DFT results

Calculations on the (311) surface plane of damiaoite (PtIn2) (9.6 Å thick) with HSE06 (remark: doubtful: it includes the strain energy of another functional's geometry) yield a surface energy γ of 1.2 J m⁻².

With r²SCAN, we obtain for the (110) surface plane of orthorhombic barium vanadium sulfide (5.7 Å thick) (remark: doubtful: this method may have relaxed the cell to another structure than the given one) a total magnetic moment per atom of 0.2 μB/atom.

With PBEsol+D3, we obtain for ordered HMg0.5Hg0.5OF [Pm, #6] a reciprocal of the direction-averaged inverse hole effective mass of 2.058 mₑ.

With HSE06, we obtain for an I_S center in indium monosulfide (InS) [Pnnm, #58] (site fraction 1/16) a theoretical largest spacing between adjacent energy levels near the Fermi level of 1.513 eV and a theoretical energy gap between occupied and unoccupied states of 0.000 eV. Experimentally, undoped InS (orthorhombic, Pnnm) has a band gap of 1.9 eV.

Calculations on a Bi_Ti center in NiCr2TiO6 [R3, #146] (site fraction 1/4) with HSE06 (remark: doubtful) yield a theoretical largest spacing between adjacent energy levels near the Fermi level of 1.547 eV.

Calculations on a Sb_Te center in a sheet of tungsten ditelluride (WTe2) (site fraction 1/24) with PBEsol (remark: doubtful) yield an energy of substitution of 1.3 eV.

With PET-OMat-S (machine-learned potential), we obtain for a V_La[0] center in La2Ag3GaAl4 [P-4m2, #115] (30-atom supercell, elemental reference states) a ΔEf of 3.6 eV.

Calculations on an atomically thin sheet of Ti2VSn2S10 [C2/m, #12] (2L) with HSEsol yield a largest local spin magnetic moment μ_spin of 1.069 Bohr magnetons.

Calculations on a Pd_Nb[0] center (site 1 of 2) in Ti4Nb3Pd [Pmmm, #47] (supercell size: 32 atoms) with r2SCAN+D3(BJ) yield a density of states N(E) averaged over approximately EF ± 0.4 eV of 1.308 states/eV per atom.

With HSE06, we obtain for ordered Si0.5Ge0.25Sn0.25 [Fmm2, #42] a theoretical bandgap energy of 0.4 eV.

Calculations on an atomically thin sheet of ZrTiSnS6 with TM yield an IP of 6.6 eV.

With PBEsol, we obtain for FePtO3 [Cmmm, #65] an atomic volume of 11 Å3/atom.

Calculations on a neutral Zr vacancy (site 3 of 3) in HfZr5C5 [P-1] (33-atom cell) with HSE06 yield a density of states N(E) averaged over approximately EF ± 0.4 eV of 0.195 states/eV per atom.

With PBEsol, we obtain for a V_Se[0] center (site 2 of 2) in ordered ScSe0.8S0.2 [Immm, #71] (30-atom supercell, elemental reference states) a ΔEf of 3.6 eV.

With GAM, we obtain for the (100) surface plane of Co2PtPd [P4/nmm, #129] (5.3 Å thick) a work function of 4.8 eV.

Calculations on the (001) surface plane of NaVF4 [P21/c, #14] (3.7 Å thick) with HSE06 yield a total magnetic moment per atom of 0.3 μB/atom.

With HSE06, we obtain for Ti substituting for Hf in Hf4AlP [P4/mcc] (1 in 16) a density of states N(E) averaged over approximately EF ± 0.4 eV of 0.421 states/eV per atom.

Calculations on the (100) surface of In3Al2N2P3 [Imm2] (7.5 Å film) with r2SCAN+D3(BJ) yield an IP of 5.1 eV.

With HISS, we obtain for Ge substituting for Ga in LaRhGa [P4/nmm] (1 in 8) a density of states N(E) averaged over approximately EF ± 0.4 eV of 0.522 states/eV per atom.

Calculations on a V_Cu[0] center in Co2NiCu [P3m1, #156] (supercell size: 36 atoms) with PBEsol yield a mean radial displacement of the defect's first coordination shell (positive outward) of -0.025 Å and a maximum host-atom displacement of 0.039 Å.

Calculations on IrCu [P4/nmm, #129] with PBEsol (remark: without LO-TO splitting) yield a highest-frequency Γ mode without LO–TO splitting of 246 cm-1.

With rev-vdW-DF2, we obtain for SnPbCd2Br4I4 [P-1, #2] a theoretical bandgap energy of 2.0 eV.

Calculations on Ti5Sb3 [I4/mcm, #140] with TM (remark: doubtful: it includes the strain energy of another functional's geometry) yield a formation enthalpy of -0.6 eV/atom.

With AM05, we obtain for a neutral S-on-Te antisite in a sheet of Bi2STeI2 (36-atom cell) (remark: doubtful) a conduction band minimum below the vacuum level of 4.6 eV.

Calculations on the (001) surface plane of Ca3TaN3 [Cmcm, #63] (5.1 Å thick) with r²SCAN yield a surface energy γ of 0.8 J m⁻².

Calculations on the (100) surface of InTaO3 [C2/m] (9.5 Å film) with HISS (remark: doubtful: it includes the strain energy of another functional's geometry) yield a surface energy γ of 0.9 J m⁻².

Calculations on a P_S center in BaCu3S3 [R-3, #148] (site fraction 1/12) with optB88-vdW yield a density of states N(E) averaged over approximately EF ± 0.4 eV of 0.633 states/eV per atom.

With r²SCAN, we obtain for Pb4Cd2S3Se3 [C2/m] a formation enthalpy of -0.7 eV/atom.

With MACE-MPA-0 (machine-learned potential), we obtain for the (10-11) surface plane of calcium oxide (CaO) [P63/mmc, #194] (8.3 Å thick) a surface energy γ of 1.1 J m⁻². Experiment gives CaO (Fm-3m) a mean surface energy of 1.31 J/m² (296 K, total surface energy, heat of solution).

With HSE06, we obtain for La2Rh3Zn [P63/mmc, #194] a theoretical bandgap energy of 0.0 eV.

Calculations on a sheet of Ti2PdS6 [P-1] (3 layers) with MS-B86bl yield an IP of 5.5 eV.

With HSE06, we obtain for the (001) surface plane of Pd5Al2 [C2/c, #15] (10.7 Å thick) a density of states N(E) averaged over approximately EF ± 0.2 eV of 0.317 states/eV per atom.